{"formula": "Ti4TlIn3Sn4", "sg": "Cm", "xc": "DFT-PBEsol", "remark": "doubtful: the cell and its end members may not have kept one structure", "ΔH_mix relative to TiInSn (Cmcm) and TiTlSn (Cmcm) [meV per atom]": 15.84}